zinc monoselenide (R3m, #160)
functional: r²SCAN
largest longitudinal e: 0.02 C/m²
largest longitudinal d: 0.3 pC/N
largest shear d: 0.6 pC/N
size of hydrostatic d: 0.2 pC/N
largest longitudinal g: 3.6 mV m/N
largest thickness coupling k2: 0.0 %

MoO2Cl2·H2O (Pmn21, #31)
functional: r²SCAN+rVV10 and r²SCAN
largest longitudinal e: 0.46 C/m²
largest longitudinal d: 15.6 pC/N
largest shear d: 21.4 pC/N
size of hydrostatic d: 8.1 pC/N
largest longitudinal g: 360 mV m/N
largest thickness coupling k2: 14.3 %

ScIn3S6 (R3, #146)
functional: r²SCAN
largest longitudinal e: 0.16 C/m²
largest longitudinal d: 2.2 pC/N
largest shear d: 5.1 pC/N
size of hydrostatic d: 0.8 pC/N
largest longitudinal g: 13.3 mV m/N
largest thickness coupling k2: 0.1 %

ordered Ba0.75Sr0.25MgF4 (Cm, #8)
functional: r²SCAN
largest longitudinal e: 0.63 C/m²
largest longitudinal d: 14.2 pC/N
largest shear d: 34.7 pC/N
size of hydrostatic d: 4.8 pC/N
largest longitudinal g: 112 mV m/N
largest thickness coupling k2: 4.8 %

SrAg2F8 (I422, #97)
functional: r²SCAN
largest longitudinal e: 0.00 C/m²
largest longitudinal d: 0.0 pC/N
size of hydrostatic d: 0.0 pC/N
largest longitudinal g: 0.0 mV m/N
largest thickness coupling k2: 0.0 %
largest shear thickness coupling k2: 0.1 %

Bi2Se2S (R3m)
functional: r²SCAN+rVV10 and r²SCAN
largest longitudinal e: 0.34 C/m²
largest longitudinal d: 10.7 pC/N
largest shear d: 20.2 pC/N
size of hydrostatic d: 6.0 pC/N
largest longitudinal g: 53.9 mV m/N
largest thickness coupling k2: 1.1 %

ordered W0.25Mo0.75Te0.5Se1.5 (P3m1, #156)
functional: r²SCAN+rVV10 and r²SCAN
largest longitudinal e: 0.09 C/m²
largest longitudinal d: 0.7 pC/N
largest shear d: 1.3 pC/N
size of hydrostatic d: 0.2 pC/N
largest longitudinal g: 4.2 mV m/N
largest thickness coupling k2: 0.0 %

MgHgS2 (Pmc21)
functional: r²SCAN
largest longitudinal e: 0.50 C/m²
largest longitudinal d: 10.7 pC/N
largest shear d: 22.1 pC/N
size of hydrostatic d: 1.6 pC/N
largest longitudinal g: 91.9 mV m/N
largest thickness coupling k2: 2.4 %

LS2 (Ccc2, #37)
functional: r²SCAN
largest longitudinal e: 0.63 C/m²
largest longitudinal d: 5.7 pC/N
largest shear d: 8.1 pC/N
size of hydrostatic d: 0.2 pC/N
largest longitudinal g: 108 mV m/N
largest thickness coupling k2: 5.3 %

CdIn4P4Se (R3m)
functional: r²SCAN+rVV10 and r²SCAN
largest longitudinal e: 0.11 C/m²
largest longitudinal d: 1.3 pC/N
largest shear d: 2.3 pC/N
size of hydrostatic d: 0.1 pC/N
largest longitudinal g: 12.3 mV m/N
largest thickness coupling k2: 0.1 %

Y2MnO2Se2 (P-4m2)
functional: r²SCAN and HSE06
largest longitudinal e: 0.32 C/m²
largest longitudinal d: 6.1 pC/N
largest shear d: 15.8 pC/N
size of hydrostatic d: 0.0 pC/N
largest longitudinal g: 40.9 mV m/N
largest thickness coupling k2: 0.5 %

Na2HPO3·5H2O (Pmn21, #31)
functional: r²SCAN+rVV10 and r²SCAN
largest longitudinal e: 0.21 C/m²
largest longitudinal d: 4.8 pC/N
largest shear d: 8.1 pC/N
size of hydrostatic d: 3.4 pC/N
largest longitudinal g: 118 mV m/N
largest thickness coupling k2: 1.8 %

Na2Ga2GeS6 (Fdd2)
functional: r²SCAN
largest longitudinal e: 0.54 C/m²
size of hydrostatic d: 0.5 pC/N

Al3CrO6 (Pc, #7)
functional: r²SCAN+U and HSE06
largest longitudinal e: 0.50 C/m²
largest longitudinal d: 1.4 pC/N
largest shear d: 2.3 pC/N
size of hydrostatic d: 1.2 pC/N
largest longitudinal g: 15.8 mV m/N
largest thickness coupling k2: 0.6 %

MgBe2Te3 (Cc, #9)
functional: r²SCAN+rVV10 and r²SCAN
largest longitudinal e: 0.07 C/m²
largest longitudinal d: 1.0 pC/N
largest shear d: 1.6 pC/N
size of hydrostatic d: 0.4 pC/N
largest longitudinal g: 12.9 mV m/N
largest thickness coupling k2: 0.1 %

MgMnTeO6 (P312, #149)
functional: r²SCAN+U and HSE06
largest longitudinal e: 0.18 C/m²
largest longitudinal d: 1.0 pC/N
largest shear d: 3.2 pC/N
size of hydrostatic d: 0.0 pC/N
largest longitudinal g: 8.8 mV m/N
largest thickness coupling k2: 0.1 %

half-Heusler TmNiBi
functional: r²SCAN
largest longitudinal e: 0.23 C/m²
largest longitudinal d: 2.3 pC/N
largest shear d: 4.0 pC/N
size of hydrostatic d: 0.0 pC/N
largest longitudinal g: 11.2 mV m/N
largest thickness coupling k2: 0.2 %

RbCd(NO2)3 (R3, #146)
functional: r²SCAN
largest longitudinal e: 0.19 C/m²
largest longitudinal d: 6.5 pC/N
largest shear d: 12.7 pC/N
size of hydrostatic d: 1.0 pC/N
largest longitudinal g: 111 mV m/N
largest thickness coupling k2: 1.1 %

ordered ZnSn0.5Ge0.5N2 (Pmn21, #31)
functional: r²SCAN
largest longitudinal e: 0.83 C/m²
largest longitudinal d: 3.6 pC/N
largest shear d: 5.6 pC/N
size of hydrostatic d: 0.3 pC/N
largest longitudinal g: 33.3 mV m/N
largest thickness coupling k2: 2.0 %

LaP3O9·3H2O (P-6, #174)
functional: r²SCAN
largest longitudinal e: 0.18 C/m²
largest longitudinal d: 3.3 pC/N
largest shear d: 6.6 pC/N
size of hydrostatic d: 0.0 pC/N
largest longitudinal g: 55.1 mV m/N
largest thickness coupling k2: 0.9 %

Ag2(NH3)4SO4 (P-421c, #114)
functional: r²SCAN+rVV10 and r²SCAN
largest longitudinal e: 0.04 C/m²
largest longitudinal d: 1.8 pC/N
largest shear d: 3.3 pC/N
size of hydrostatic d: 0.0 pC/N
largest longitudinal g: 38.2 mV m/N
largest thickness coupling k2: 0.1 %

ordered Ba0.5Sr0.5AgSF (P4mm, #99)
functional: r²SCAN
largest longitudinal e: 0.27 C/m²
largest longitudinal d: 3.5 pC/N
largest shear d: 8.1 pC/N
size of hydrostatic d: 1.7 pC/N
largest longitudinal g: 22.1 mV m/N
largest thickness coupling k2: 0.5 %

Zn2VO(PO4)2 (I4cm, #108)
functional: r²SCAN+U and HSE06
largest longitudinal e: 0.43 C/m²
size of hydrostatic d: 1.3 pC/N
largest longitudinal g: 244 mV m/N
largest thickness coupling k2: 2.5 %
largest clamped film e31f: 1.00 C/m²
largest harvesting figure: 13.1 GPa

SrMgH4 (Cmc21, #36)
functional: r²SCAN
largest longitudinal e: 0.74 C/m²
largest longitudinal d: 19.3 pC/N
largest shear d: 22.0 pC/N
size of hydrostatic d: 6.8 pC/N
largest longitudinal g: 178 mV m/N
largest thickness coupling k2: 8.8 %